In₂O₃ with an amorphous structure, In atom (bonded to 6 O; 2.74 Å from the defect) at two interstitial H from a split H2 (charge 0; as one H on metal and a hydroxyl; the metals nearest to either H are In at 1.7 Å, In at 2.7 Å, In at 2.8 Å, In at 2.9 Å and In at 3.2 Å)
functional: HSE06 on r2SCAN geometries
remark: such values missed their lab check, which had only other elements; a learned potential made the glass; includes a lasting rearrangement of the glass
quadrupole coupling C_Q of ¹¹⁵In: 251 MHz